DFT results

A sheet of YClBr2 [C2/m] (3 layers) was studied in rVV10, where its E_vac − E_CBM equals 3.76 eV. Within r2SCAN+D3(BJ)-ATM, the monoclinic ordered Ga0.4Al0.6N(001) surface [C2/m] (9.2 Å film) is found to have a surface energy of 2.36 J/m^2. Within PBEsol+DMFT, the Sr_La defect in rhombohedral NaLa2FeO6 [R-3] (1 in 6) is found to have a largest persistent d-electron local moment in the paramagnet of 2.825 μB and a largest instantaneous d-electron local moment of 3.099 μB. Within r²SCAN, the orthorhombic CsRbPdS2(100) surface [Imm2] (11.0 Å film) is found to have an E_vac − E_CBM of 1.92 eV. tetragonal Sr2Cu4GaSn3 [P-4m2] was studied in HSE, where its density of electronic states g(E) within roughly 0.4 eV on either side of the Fermi level equals 0.363 states/eV per atom. Within HSE, the neutral Vac_Si defect (next to 1 Fe, 6 Mn and 6 Si) in rhombohedral Mn3FeSi4 [R3] (32-atom cell, from the pure elements) (remark: doubtful: it includes the strain energy of another functional's geometry) is found to have an E_form of 0.90 eV. The (001) surface of CrB4 [Pnnm] (4.2 Å film) was studied in DFT-LDA, where its density of electronic states g(E) within roughly 0.2 eV on either side of the Fermi level equals 0.457 states/eV per atom, its spin polarization ratio near the Fermi energy equals -10.21 % and its largest local spin magnetic moment μ_spin equals 1.512 μB. Within DFT-LDA, the tetragonal NiPt(001) surface [I41/amd] (3.8 Å film) is found to have a surface energy of 2.60 J/m^2.